Ag2V3PoS6 in P-62m by r²SCAN => average Bader volume per Ag atom 20.8 Å^3, average Bader volume per V atom 9.1 Å^3, average Bader volume per Po atom 30.4 Å^3, average Bader volume per S atom 20.3 Å^3
CoNb3S6 in P6322 by r²SCAN => average Bader volume per Co atom 10.3 Å^3, average Bader volume per Nb atom 13.0 Å^3, average Bader volume per S atom 20.9 Å^3
NiZn2Al in Pmmn by r²SCAN => average Bader volume per Ni atom 15.5 Å^3, average Bader volume per Zn atom 13.8 Å^3, average Bader volume per Al atom 8.1 Å^3
Rb5GeP3 in Pnma, No. 62 by r2SCAN+rVV10 => average Bader volume per Rb atom 28.8 Å^3, average Bader volume per Ge atom 20.9 Å^3, average Bader volume per P atom 41.9 Å^3
V2Mn4Ga3C3 in C2/c, No. 15 by r²SCAN => average Bader volume per V atom 9.1 Å^3, average Bader volume per Mn atom 10.2 Å^3, average Bader volume per Ga atom 16.8 Å^3, average Bader volume per C atom 10.1 Å^3
YMn6AlGe5 in P-6m2, No. 187 by r²SCAN => average Bader volume per Y atom 14.3 Å^3, average Bader volume per Mn atom 12.9 Å^3, average Bader volume per Al atom 11.3 Å^3, average Bader volume per Ge atom 18.8 Å^3
Ti2AgC in R-3m by r²SCAN => average Bader volume per Ti atom 10.2 Å^3, average Bader volume per Ag atom 23.1 Å^3, average Bader volume per C atom 13.1 Å^3
Na3Dy2HoS6 in C2/m by r²SCAN => average Bader volume per Na atom 9.3 Å^3, average Bader volume per Dy atom 15.5 Å^3, average Bader volume per Ho atom 15.1 Å^3, average Bader volume per S atom 32.6 Å^3
MnPd2O6 in Pnnm, No. 58 by r²SCAN => average Bader volume per Mn atom 6.7 Å^3, average Bader volume per Pd atom 10.7 Å^3, average Bader volume per O atom 10.3 Å^3
Mo2Cr3B4 in P21/c, No. 14 by r²SCAN => average Bader volume per Mo atom 12.4 Å^3, average Bader volume per Cr atom 8.7 Å^3, average Bader volume per B atom 8.7 Å^3
La2NiRh4P3 in P-4m2, No. 115 by r²SCAN => average Bader volume per La atom 19.4 Å^3, average Bader volume per Ni atom 12.2 Å^3, average Bader volume per Rh atom 17.3 Å^3, average Bader volume per P atom 16.1 Å^3
NaTa2Te4 in C2/m, No. 12 by r2SCAN+rVV10 => average Bader volume per Na atom 10.1 Å^3, average Bader volume per Ta atom 16.0 Å^3, average Bader volume per Te atom 36.4 Å^3